DFT results

| Crystal | Space group | System | Theory | Remark | Result |
|---|---|---|---|---|---|
| RuAl | Pm-3m | V on Ru's site at the antiphase boundary on (112), with a shift of 1/2[11-1], after sliding sideways from the ideal structure | RPBE on r2SCAN geometries | not checked against measurements; the guest's magnetic state differs between sites | segregation energy at the site closest to the fault plane (negative = bound) -1.159 eV |
| low-density a-InGaZnO4 (ρ = 4.75 g/cm³) | - | O atom (bonded to 1 Ga and 2 Zn; 2.78 Å from the defect) at an O vacancy (charge 0; the missing O was bonded to 1 In and 3 Zn; nearest metals Zn at 1.6 Å, In at 1.6 Å, Zn at 2.3 Å, Zn at 3.0 Å and Zn at 3.1 Å) | DFT (r2SCAN) | such values missed their lab check; a learned potential made the glass; includes a lasting rearrangement of the glass | ¹⁷O QCC (C_Q) 5.65 MHz; quadrupolar asymmetry 0.41 |